Computed values

ordered Hf0.75Zr0.25O2 (Pmm2), neutral native Zr interstitial (Zr_i), 24-atom supercell, elemental reference states
functional: revTPSS
remark: doubtful: it includes the strain energy of another functional's geometry
formation energy: 3.28 eV